{"compound": "monoclinic hafnium oxide", "system": "Mo_i, charge -1, spin 1/2, about C1 symmetry, nucleus: Mo with 5 O at 2.12 to 2.36 Å and 3 Hf at 2.53 to 2.82 Å, part of the defect and with the most spin", "method": "r²SCAN on HSE06 geometries", "remark": "not checked against measurements", "molybdenum-95 NQCC [MHz]": 4.17}